When the polar Pca2₁ phase of Hf₀.₅Zr₀.₅O₂ with 6.25 cat.% K and compensating vacancies on 4.69% of O sites (stress-free, one quasi-random Hf15Zr15K2O61 cell, single domain, axis 1 the long one and 3 along the polarization as counted from fluorite) is calculated with DFT-PBEsol (remark: not checked against measurements; a more distorted form of the stress-free polar phase is lower), the piezoelectric tensor component e33 is -1.10 C/m2, the piezoelectric tensor component e31 is -1.19 C/m2, the piezoelectric tensor component e32 is -1.59 C/m2, the piezoelectric tensor component e15 is -0.19 C/m2 and the piezoelectric tensor component e24 is 0.49 C/m2.
When polar orthorhombic (Pca21) Hf0.5Zr0.5O2 with Ca on 3.12% of the cation sites and Ta on 6.25% of the cation sites (stress-free, one quasi-random Zr15Hf14Ta2CaO64 cell, single domain, axis 1 the long one and 3 along the polarization as counted from fluorite) is calculated with r²SCAN+rVV10 (remark: not checked against measurements), the piezoelectric tensor component e33 is -1.47 C/m2, the piezoelectric tensor component e31 is -1.66 C/m2, the piezoelectric tensor component e32 is -1.63 C/m2, the piezoelectric tensor component e15 is -0.22 C/m2 and the piezoelectric tensor component e24 is 0.73 C/m2.
When Mg/Mo co-substituted Pca2₁ HfO₂ (Mg on 3.12% of cation sites, Mo on 3.12% of cation sites) (stress-free, one quasi-random Hf30MgMoO64 cell, single domain, axis 1 the long one and 3 along the polarization as counted from fluorite) is calculated with DFT-r2SCAN (remark: not checked against measurements), the piezoelectric tensor component e33 is -1.46 C/m2, the piezoelectric tensor component e31 is -2.58 C/m2, the piezoelectric tensor component e32 is -1.69 C/m2, the piezoelectric tensor component e15 is -0.40 C/m2 and the piezoelectric tensor component e24 is 0.64 C/m2.
We ran DFT-r2SCAN on Be-doped wurtzite Zn₀.₆₇Mg₀.₃₃O with Be on 4.17% of cation sites (stress-free, one quasi-random Zn30Mg16Be2O48 cell, single domain) (remark: not checked against measurements) and found that its piezoelectric tensor component e33 is 1.38 C/m2, its piezoelectric tensor component e31 is -0.62 C/m2, its piezoelectric tensor component e15 is -0.45 C/m2 and its e31,f piezoelectric coefficient of a substrate-clamped film is -1.35 C/m2.
We ran DFT-PBEsol on polar orthorhombic (Pca21) HfO2 with Ba on 6.25% of the cation sites and Nb on 12.5% of the cation sites (stress-free, one quasi-random Hf26Nb4Ba2O64 cell, single domain, axis 1 the long one and 3 along the polarization as counted from fluorite) (remark: not checked against measurements) and found that its piezoelectric tensor component e33 is -1.43 C/m2, its piezoelectric tensor component e31 is -2.27 C/m2, its piezoelectric tensor component e32 is -2.10 C/m2, its piezoelectric tensor component e15 is -0.36 C/m2 and its piezoelectric tensor component e24 is 0.59 C/m2.
We ran DFT-r2SCAN on polar orthorhombic (Pca21) ZrO2 with Nd on 6.25% of the cation sites and compensating vacancies on 1.56% of the O sites ((111) film at +2% biaxial strain, one quasi-random Zr30Nd2O63 cell, single domain, axis 1 the long one and 3 along the polarization as counted from fluorite) (remark: not checked against measurements) and found that its piezoelectric tensor component e33 is -1.84 C/m2, its piezoelectric tensor component e31 is -3.26 C/m2, its piezoelectric tensor component e32 is -2.61 C/m2, its piezoelectric tensor component e15 is -0.49 C/m2 and its piezoelectric tensor component e24 is 0.71 C/m2.
We ran DFT-HSE06 on wurtzite ZnO with Na on 8.33% of the cation sites and Sc on 8.33% of the cation sites (stress-free, one quasi-random Zn40Na4Sc4O48 cell, single domain) (remark: not checked against measurements) and found that its piezoelectric tensor component e33 is 1.25 C/m2, its piezoelectric tensor component e31 is -0.54 C/m2, its piezoelectric tensor component e15 is -0.38 C/m2 and its e31,f piezoelectric coefficient of a substrate-clamped film is -1.25 C/m2.
When polar orthorhombic (Pca21) HfO2 with Tm on 6.25% of the cation sites and compensating vacancies on 1.56% of the O sites (stress-free, one quasi-random Hf30Tm2O63 cell, single domain, axis 1 the long one and 3 along the polarization as counted from fluorite) is calculated with DFT-PBEsol (remark: not checked against measurements), the piezoelectric tensor component e33 is -1.24 C/m2, the piezoelectric tensor component e31 is -1.30 C/m2, the piezoelectric tensor component e32 is -1.32 C/m2, the piezoelectric tensor component e15 is -0.18 C/m2 and the piezoelectric tensor component e24 is 0.65 C/m2.